Computed values

[transition-state theory on optB88-vdW//r2SCAN+rVV10] clean Cu(111) surface, reaction [C2H3O2]* + AlMe2(OiPr) → Me* + [C2H3O2]AlMe(OiPr)* (AlMe2(OiPr) = isopropoxodimethylaluminium) at a full inhibitor layer of acetic acid (bound by AcOH → C2H3O2* + ½ H2; 6.7 per nm²), 1.48 nm² cell, gas at 10 Pa (remark: not checked against measurements; from a constrained structure, not a true saddle; with estimated vibrations): Ea(from adsorbed state, 250 °C) in the Arrhenius rate law = 0.69 eV, decadic logarithm of the rate coefficient in s⁻¹ for reaction out of the adsorbed state at 250 °C = 6.4, log10 of the reactive sticking probability at 250 °C = -6.1
[transition-state theory on HSE06-D3(BJ)//r2SCAN+rVV10] methylated amorphous SiO2 (a model of SiOCH), with 2.8 Si-CH3 and 1.4 OH per nm², reaction O-H* + MoO2Cl2 → O-MoO2Cl* + HCl at a full inhibitor layer of trimethoxy(propyl)silane (bound by Si(nPr)(OMe)3 + H* → SiC5H13O2* + CH4O; 0.7 per nm²), 1.45 nm² cell, gas at 10 Pa (remark: not checked against measurements; one patch of a glass that a learned potential made; the slab may have a lower form; with estimated vibrations): Ea(from adsorbed state, 400 °C) in the Arrhenius rate law = 1.04 eV, decadic logarithm of the rate coefficient in s⁻¹ for reaction out of the adsorbed state at 400 °C = 5.5, decadic logarithm of the reverse reaction rate constant, k in s⁻¹, at 400 °C = 7.5, log10 of the reactive sticking probability at 400 °C = -8.8
[transition-state theory on HSE06-D3(BJ)//r2SCAN+rVV10] amorphous HfO2 with 6.7 OH per nm², reaction [C5H9O2]* + Hf(NMe2)4 → NMe2* + [C5H9O2]Hf(NMe2)3* (Hf(NMe2)4 = tetrakis(dimethylamido)hafnium) at a full inhibitor layer of pivalic acid (bound by tBuCOOH + OH* → C5H9O2* + H2O; 3.3 per nm²), 1.19 nm² cell, gas at 10 Pa (remark: not checked against measurements; a higher saddle may lie on the way; an unconfirmed saddle; one patch of a glass that a learned potential made; with estimated vibrations): Ea(from adsorbed state, 250 °C) in the Arrhenius rate law = 2.09 eV, decadic logarithm of the rate coefficient in s⁻¹ for reaction out of the adsorbed state at 250 °C = -12.6, log10 of the forward rate per site in s⁻¹ at 250 °C, ignoring the reverse reaction = -22.3
[transition-state theory on r2SCAN+rVV10] clean Ru(0001) surface, reaction Ru(EtCp)2 → C14H17Ru* + H* (by C-H scission; Ru(EtCp)2 = bis(ethylcyclopentadienyl)ruthenium) at a full inhibitor layer of butanal (bound by butanal → C4H7O* + ½ H2; 3.8 per nm²), 1.57 nm² cell, gas at 10 Pa (remark: not checked against measurements; the inhibitors move aside, over an unknown barrier; with estimated vibrations): Ea(from adsorbed state, 250 °C) in the Arrhenius rate law = 1.30 eV, log10 of the prefactor of the reaction from the adsorbed state in s⁻¹ at 250 °C = 12.8, decadic logarithm of the rate coefficient in s⁻¹ for reaction out of the adsorbed state at 250 °C = 0.3, decadic logarithm of the reverse reaction rate constant, k in s⁻¹, at 250 °C = 7.5, log10 of the reactive sticking probability at 250 °C = -11.1
[transition-state theory on HSE06-D3(BJ)//r2SCAN+rVV10] β-Si3N4(0001) with 6.0 OH and 6.0 NH per nm², reaction C3H9Si* + H2O → C3H10OSi + H* at a full inhibitor layer of (dimethylamino)trimethylsilane (bound by SiMe3(NMe2) + H* → SiC3H9* + C2H7N; 2.0 per nm²), 1.50 nm² cell, gas at 10 Pa (remark: r2SCAN+rVV10 missed its lab check on layers' densities and losses; the slab has a lower form): Ea(from adsorbed state, 250 °C) in the Arrhenius rate law = 1.50 eV, decadic logarithm of the rate coefficient in s⁻¹ for reaction out of the adsorbed state at 250 °C = -2.7, decadic logarithm of the reverse reaction rate constant, k in s⁻¹, at 250 °C = -1.8, Ea,des of the gaseous product at 250 °C (Arrhenius) = 0.80 eV, log10 of the rate coefficient for desorption of the gaseous product in s⁻¹ at 250 °C = 9.6, log10 of the reactive sticking probability at 250 °C = -16.5
[transition-state theory on rev-vdW-DF2//r2SCAN+rVV10] amorphous Al2O3 with 7.2 OH/nm², reaction O-H* + Mo(MeCp)(CO)2(NO) → O-Mo(CO)2(NO)* + MeCpH (Mo(MeCp)(CO)2(NO) = dicarbonyl(methylcyclopentadienyl)(nitrosyl)molybdenum) at a full inhibitor layer of acetylacetone (enol) (bound by Hacac + OH* → C5H7O2* + H2O; 3.6 per nm²), less one molecule per cell,, 1.11 nm² cell, gas at 10 Pa (remark: not checked against measurements; one patch of a glass that a learned potential made; the slab has a lower form; with estimated vibrations): Ea(from adsorbed state, 250 °C) in the Arrhenius rate law = 1.92 eV, decadic logarithm of the rate coefficient in s⁻¹ for reaction out of the adsorbed state at 250 °C = -6.7, decadic logarithm of the reverse reaction rate constant, k in s⁻¹, at 250 °C = 7.8, log10 of the reactive sticking probability at 250 °C = -20.1
[transition-state theory on rev-vdW-DF2//r2SCAN+rVV10] bare TiN(100), reaction Ru(tmm)(CO)3 → Ru(tmm)(CO)2* + CO* (Ru(tmm)(CO)3 = tricarbonyl(trimethylenemethane)ruthenium) at a full inhibitor layer of pyridine (bound by pyridine → C5H4N* + ½ H2; 4.5 per nm²), 1.78 nm² cell, gas at 10 Pa (remark: not checked against measurements; an unconfirmed saddle; its electronic state is in doubt; the top may be a constrained point on the way into the layer; with estimated vibrations): Ea(from adsorbed state, 250 °C) in the Arrhenius rate law = 1.72 eV, decadic logarithm of the rate coefficient in s⁻¹ for reaction out of the adsorbed state at 250 °C = -5.3, decadic logarithm of the reverse reaction rate constant, k in s⁻¹, at 250 °C = 7.7, log10 of the forward rate per site in s⁻¹ at 250 °C, ignoring the reverse reaction = -16.5
[transition-state theory on r2SCAN+rVV10] clean W(110) surface, reaction AlCl3 → AlCl2* + Cl* at a full inhibitor layer of (dimethylamino)trimethylsilane (bound by SiMe3(NMe2) → SiC5H14N* + ½ H2; 2.0 per nm²), less one molecule per cell,, 1.48 nm² cell, gas at 10 Pa (remark: not checked against measurements; with estimated vibrations): Ea(from adsorbed state, 250 °C) in the Arrhenius rate law = 0.15 eV, log10 of the prefactor of the reaction from the adsorbed state in s⁻¹ at 250 °C = 13.1, decadic logarithm of the rate coefficient in s⁻¹ for reaction out of the adsorbed state at 250 °C = 11.6, decadic logarithm of the reverse reaction rate constant, k in s⁻¹, at 250 °C = 12.1, log10 of the forward rate per site in s⁻¹ at 250 °C, ignoring the reverse reaction = 4.3